{"compound": "InZnAg2", "space_group": "I4/mmm", "system": "(100) face, 4.1 Å film", "method": "r2SCAN meta-GGA", "surface formation energy [J/m2]": 0.78}
{"compound": "In2ScY2", "space_group": "P4/mbm", "system": "(101) face, 7.6 Å film", "method": "TASK", "calculated band gap [eV]": 0.00}
{"compound": "HfP2O6F2", "space_group": "P-3m1", "method": "HSE06+D3", "electron effective mass [m0]": 0.93}
{"compound": "AlW2Ta", "space_group": "Immm", "method": "r2SCAN meta-GGA", "remark": "doubtful: this method may have relaxed the cell to another structure than the given one", "shear modulus (VRH average) [GPa]": 43.35, "VRH Young's modulus [GPa]": 122.2}
{"compound": "Ca2SiO4", "space_group": "C2/c", "system": "(001) surface, 11.9 Å film", "method": "HSE06 hybrid DFT", "conduction band minimum below the vacuum level [eV]": 2.05}
{"compound": "VBa2S4", "space_group": "P21/m", "method": "r2SCAN meta-GGA", "DOS within ~0.4 eV of EF [states/eV per atom]": 0.263, "spin polarisation of the electronic states near the Fermi level [%]": 99.22, "maximum atom-resolved spin moment [Bohr magnetons]": 0.908}
{"compound": "GaIn5P6", "space_group": "P1", "system": "S_{P} (site 2 of 3), 1 in 18", "method": "r²SCAN+SOC", "calculated widest DOS gap near the Fermi level EF [eV]": 0.993, "calculated HOMO-LUMO energy gap ΔEHL [eV]": 0.000}
{"compound": "zirconium germanate", "space_group": "C2/c", "system": "In_{Ge}, 1 in 4", "method": "HSE06 hybrid DFT", "calculated widest DOS gap near the Fermi level EF [eV]": 5.080, "calculated HOMO-LUMO energy gap ΔEHL [eV]": 0.000, "total spin moment ms of the cell [Bohr magnetons]": 1, "maximum atom-resolved spin moment [Bohr magnetons]": 0.226}